First-principles data

With SCAN, we obtain for a V_C× center (site 2 of 3) in trigonal Ge4Si5C3 (P3m1) (36-site supercell, all Δμ = 0 relative to the elemental phases) (remark: doubtful: it includes the strain energy of another functional's geometry) a formation energy E_f of 1.15 eV.